Computed values

The reaction NH3(g) → NH2* + H* (dissociative adsorption; NH2 goes to the Si atom and H to the C atom) at an atom of a step's edge and a top atom bonded to it (bare C and bare Si) on 4H-SiC(0001) with bilayer-height steps and H termination away from the reaction site (surface cell area 2.62 nm²) was studied in rev-vdW-DF2//r2SCAN+rVV10 (remark: r2SCAN+rVV10 missed its lab check on barriers), where its energy barrier measured from the adsorbed state equals 0.68 eV, its transition-state energy relative to the separated reactants equals -1.01 eV and its reverse activation barrier E_a(rev) equals 2.32 eV. Within HSE06-D3(BJ)//r2SCAN+rVV10, the etch step PF3(g) → F (on 1 Zr) + PF2 (on 1 O and 2 Zr) (PF3 breaking its P-F bond) on bare m-ZrO2(-111) (1.33 nm² supercell) (remark: not checked against measurements; the path starts from an adduct; the saddle covers only a later part of the step) is found to have an activation energy E_a with respect to the adsorbed reactant state of 0.05 eV, a transition-state energy relative to the separated reactants of -1.46 eV and an overall energy barrier (largest rise from any state to a later one) of 0.05 eV.